Formula, Space group, Case, Theory, Remark, Result, experimental value
ScVO4, Cmcm, -, PBEsol+U, doubtful, hole effective mass mh* harmonically averaged over directions 1.934 m_e, -
Bi1 In4 Ni4 Sb3, P4̄3m, -, HSE03, -, min. optical phonon freq. at Γ (imag. as negative) 58.28 cm^-1, -
Hf1 S4 Se2 V2, P3̄m1, -, rVV10, without LO-TO splitting, highest Γ-point phonon frequency 340 cm^-1, -
Au2 Cs3 P2 Rb1, Pm, -, DFT-r2SCAN, -, min. optical phonon freq. at Γ (imag. as negative) 30.19 cm^-1, -
Cd1 Eu10 Mg1, I4/mmm, -, MACE-MPA-0 (machine-learned potential), -, ΔEf -0.08 eV per atom, -
B8 barium oxide, -, uniaxial strain ε = +2.4% along [11̄00], DFT-HSE06, -, computed smallest direct gap 3.817 eV; E_strain 2.775 meV per atom; uniaxial stress (tension positive) 1.811 GPa, "unstrained BaO (NaCl type, Fm-3m): smallest direct gap 3.98 eV (single crystal, 2 K, direct gap at X point)"
Re4S3Se5, P3m1, -, PBEsol+SOC, -, computed VBM–CBM gap 0.00 eV, -
Cd4SSe3, R3m, +2% biaxial strain in the (0001) plane, HISS, -, V/N 28.2 Å³ per atom, -
S6 Sn1 Ti1 Zr1, Cm, "biaxial ε∥ = +1.6%, (001) plane", r²SCAN+D3(BJ), -, min. optical phonon freq. at Γ (imag. as negative) -41.53 cm^-1, -
coesite (silica), -, "(100) in-plane biaxial strain of +2.4%, no out-of-plane cell relaxation", non-SCC DFTB (tight binding), -, E_strain 11.53 meV per atom; average in-plane stress (tensile positive) 7.172 GPa, -
Ag1 S4 Sn2 Y1, P2/m, -, DFT-HSE06, -, computed smallest direct gap 1.334 eV, -
PtZn2Ga, P63/mmc, -, BEEF-vdW, -, density of states within about 0.2 eV of the Fermi energy 0.225 states/eV per atom, -
Ti4Zn, I4/mmm, -, vdW-DF3-opt2, doubtful: it includes the strain energy of another functional's geometry, ΔEf -0.08 eV per atom, -
SnSi3, Pmmn, "-2.25% biaxial strain in the (010) plane, other dimensions held", DFT-HSE06, without LO-TO splitting, highest Γ-point phonon frequency 528 cm^-1, -
BaMgCd, P-6m2, -, DFT-PBEsol, -, computed VBM–CBM gap 0.00 eV, -
magnesium sesquicarbide (Mg₂C₃), C2/m, -, DFT-r2SCAN, -, computed VBM–CBM gap 1.86 eV, -